Simulation summary

When the reaction O-H* + MoOCl4 → O-MoOCl3* + HCl at a full inhibitor layer of butylphosphonic acid (bound by BuPO3H2 + OH* → PC4H10O3* + H2O; 5.4 per nm²), less one molecule per cell, on amorphous Al$_2$O$_3$ surface with an OH density of 7.2 nm⁻² (1.11 nm² supercell, gas pressure 10 Pa) is calculated with transition-state theory on rev-vdW-DF2//r2SCAN+rVV10 (remark: not checked against measurements; from a constrained structure, not a true saddle; one patch of a glass that a learned potential made; the reference layer relaxed to a lower form; the slab has a lower form; the true top may be higher; with estimated vibrations), the log10 of the net rate per site in s⁻¹, ignoring competing reactions (250 °C) is -12.0, the log10 of the net rate per site in s⁻¹, ignoring competing reactions (400 °C) is -9.4 and the log10 of the net rate per site in s⁻¹, ignoring competing reactions (550 °C) is -7.8.